Simulation summary

pristine β-Si₃N₄(0001), surface N atom (bonded to 3 Si, and to Mg of the adsorbate; 1.6 Å below the adsorbate-free surface's top heavy atom) beside adsorbed MgCp2 (with a ligand detached from its metal), surface concentration Γ = 0.67 nm⁻² by r²SCAN on r²SCAN+rVV10 geometries (remark: the surface is metastable, as it has a lower form; partly dissociated, with a bond stretched by over 18%; at best metastable, as a reacted form is lower) -> Q_Bader of N (ground state) -2.32 e, Bader charge of N with the core hole (hole charge included) -1.75 e
wurtzite AlN (space group P6₃mc), calcium–vacancy defect pair (Ca_Al–V_N), q = -2 by r2SCAN (remark: the vacancy's electrons may be shared out unevenly) -> QTAIM charge of a single N atom 3.7 Å away from the defect centre -2.43 e, QTAIM charge of a single N atom 3.8 Å away from the defect centre -2.41 e
Si(100)-(2×1):F with F–Si–Si–F dimers, N atom (in C2H6N; bonded to 2 C, and to Si of the surface) of reacted Ta(NMe2)5 (split into C8H24FN4Ta (with F from the slab, with no bond to the surface) and C2H6N (on Si)), surface concentration Γ = 0.85 nm⁻² by r²SCAN on r²SCAN+rVV10 geometries (remark: other products may be lower) -> Q_Bader of N (ground state) -1.57 e, Bader charge of N with the core hole (hole charge included) -1.36 e, number of electrons gained by the adsorbate on core-hole formation from Bader analysis, which overestimates the charge transfer 0.21
bare Cu(100) surface, N atom (in C2H6N; bonded to 2 C, and to 2 Cu of the surface) of reacted Sn(NMe2)4 (split into C6H18N3Sn (on Cu) and C2H6N (on Cu)), surface concentration Γ = 0.99 nm⁻² by r²SCAN on r²SCAN+rVV10 geometries (remark: other products may be lower) -> Q_Bader of N (ground state) -1.15 e, Bader charge of N with the core hole (hole charge included) -1.15 e, number of electrons gained by the adsorbate on core-hole formation from Bader analysis, which overestimates the charge transfer 0.67
cubic Y₂O₃ (space group Ia3̄), aluminum–nitrogen defect pair (Al_Y–N_O), charge +3, on the Y site with 6 O at 2.25 to 2.33 Å, atom: N with 2 O at 1.48 to 1.51 Å, 1 Al at 1.91 Å and 2 Y at 2.65 to 2.88 Å, part of the defect by r2SCAN -> QTAIM atomic charge of N in the ground state -0.44 e
hexagonal BN, aluminum–boron defect pair (Al_B–B_N), using measured cell parameters, net charge +2 by r2SCAN -> QTAIM charge of a single N atom 2.7 Å away from the defect centre -2.26 e, QTAIM charge of a single B atom 2.9 Å away from the defect centre 2.21 e, QTAIM charge of a single B atom 3.0 Å away from the defect centre 2.22 e, QTAIM charge of a single N atom 3.0 Å away from the defect centre -2.31 e, QTAIM charge of a single B atom 3.1 Å away from the defect centre 2.21 e, QTAIM charge of a single N atom 3.2 Å away from the defect centre -2.19 e
wurtzite GaN (space group P6₃mc), indium–lithium defect pair (In_Ga–Liᵢ), q = +1 by r2SCAN -> QTAIM charge of a single N atom 0.1 Å away from the defect centre -1.65 e, mean Bader charge on 3 Ga atoms at 2.0 Å from the defect centre 1.59 e, QTAIM charge of a single N atom 3.1 Å away from the defect centre -1.62 e, mean Bader charge on 2 N atoms at 3.2 Å from the defect centre -1.66 e, mean Bader charge on 2 N atoms at 3.3 Å from the defect centre -1.60 e, QTAIM charge of a single N atom 3.4 Å away from the defect centre -1.60 e
hydroxylated monoclinic HfO2(-111), with 2.3 terminal OH and 2.3 bridging OH per nm², N atom (in C10H24N3W; bonded to C and W, and to Hf of the surface) of the adsorbed product of the step O-H* + W(NtBu)2(NMe2)2 → O-W(NtBu)2(NMe2)* + HNMe2, coverage 0.76 per nm² by r²SCAN on r²SCAN+rVV10 geometries (remark: the product may have lower forms) -> Q_Bader of N (ground state) -1.27 e, Bader charge of N with the core hole (hole charge included) -1.18 e, number of electrons gained by the adsorbate on core-hole formation from Bader analysis, which overestimates the charge transfer 0.30
alpha-quartz GeO₂, nitrogen–nitrogen defect pair (N_O–N_O), charge 0, atom: N with 1 N at 1.50 Å and 2 Ge at 1.85 to 1.86 Å, part of the defect by r2SCAN -> QTAIM atomic charge of N in the ground state -1.05 e
hydroxylated m-ZrO₂(1̄11) at a bridging OH coverage of 4.5 nm⁻², N atom (bonded to 3 C; one of 2 alike) of intact adsorbed 1,3-dimethylimidazol-2-ylidene, surface concentration Γ = 0.75 nm⁻² by r²SCAN on r²SCAN+rVV10 geometries (remark: a bond of the surface opens) -> Q_Bader of N (ground state) -1.31 e, Bader charge of N with the core hole (hole charge included) -1.21 e, number of electrons gained by the adsorbate on core-hole formation from Bader analysis, which overestimates the charge transfer 0.15, spread of the N 1s initial-state shifts across like atoms (highest minus lowest) 0.10 eV
bare Mo(110), N atom (bonded to 2 H and C, and to Mo of the surface) of intact adsorbed MeNH2, coverage 0.89 per nm² by r²SCAN on r²SCAN+rVV10 geometries -> Q_Bader of N (ground state) -1.24 e, Bader charge of N with the core hole (hole charge included) -1.33 e, number of electrons gained by the adsorbate on core-hole formation from Bader analysis, which overestimates the charge transfer 0.47
TiN(111)/o-Hf₀.₅Zr₀.₅O₂/TiN(111) capacitor with 5.6 excess O atoms/nm², added N atom (bonded to 3 Ti at 2.00 to 2.29 Å and 2 Zr at 2.16 to 2.39 Å; 1.4 Å outside the electrode's outer plane that the polarization points away from) at interstitial N (1.4 Å outside the electrode's outer plane that the polarization points away from) in a stack by r2SCAN (remark: one small model of the interface; the oxide has a head-to-head domain wall; includes a wider rearrangement of the stack; atoms move off their sites) -> topological (Bader) charge of N in the ground state -1.74 e